Simulation summary

When brownmillerite Ca2MnGaO5 (Pnma, No. 62) is calculated with r2SCAN+U, the states at the Fermi level per eV per atom of its element (Ca 3d) is 0.002, the states at the Fermi level per eV per atom of its element (Mn 3d) is 0.23, the states at the Fermi level per eV per atom of its element (Ga 4s) is 0.001, the states at the Fermi level per eV per atom of its element (Ga 4p) is 0.004 and the states at the Fermi level per eV per atom of its element (O 2p) is 0.048. When HfZrTiNi2Pd2As4 (Pm, No. 6) is calculated with r²SCAN, the states at the Fermi level per eV per atom of its element (As 4p) is 0.058. When Ba6PdAg2N (P21/c) is calculated with r²SCAN, the states at the Fermi level per eV per atom of its element (Ba 5d) is 0.76, the states at the Fermi level per eV per atom of its element (Pd 4d) is 0.055, the states at the Fermi level per eV per atom of its element (Ag 4d) is 0.021 and the states at the Fermi level per eV per atom of its element (N 2p) is 0.19. We ran r²SCAN on Ti2Au8Al (Immm, No. 71) and found that its states at the Fermi level per eV per atom of its element (Ti 3d) is 1.66, its states at the Fermi level per eV per atom of its element (Au 5d) is 0.095 and its states at the Fermi level per eV per atom of its element (Al 3p) is 0.20. We ran r²SCAN on Nd10Au3As8O10 (I4/m, No. 87) and found that its states at the Fermi level per eV per atom of its element (Nd 5d) is 0.016, its states at the Fermi level per eV per atom of its element (Au 5d) is 0.074, its states at the Fermi level per eV per atom of its element (As 4s) is 0.018, its states at the Fermi level per eV per atom of its element (As 4p) is 0.12 and its states at the Fermi level per eV per atom of its element (O 2p) is 0.002. When SrPtSi (P2_13, No. 198) is calculated with r²SCAN, the states at the Fermi level per eV per atom of its element (Sr 4d) is 0.16, the states at the Fermi level per eV per atom of its element (Pt 5d) is 0.086 and the states at the Fermi level per eV per atom of its element (Si 3p) is 0.21. When C8H24Br3N4O4Pd (C2, No. 5) is calculated with r2SCAN+rVV10, the states at the Fermi level per eV per atom of its element (N 2p) is 0.013, the states at the Fermi level per eV per atom of its element (H 1s) is 0.00, the states at the Fermi level per eV per atom of its element (Pd 4d) is 0.16, the states at the Fermi level per eV per atom of its element (C 2p) is 0.001, the states at the Fermi level per eV per atom of its element (O 2p) is 0.00 and the states at the Fermi level per eV per atom of its element (Br 4p) is 0.050. We ran r²SCAN on Ba3RhIn2 (C2/c, No. 15) and found that its states at the Fermi level per eV per atom of its element (Ba 5d) is 0.56, its states at the Fermi level per eV per atom of its element (Rh 4d) is 0.41, its states at the Fermi level per eV per atom of its element (In 5s) is 0.013 and its states at the Fermi level per eV per atom of its element (In 5p) is 0.63.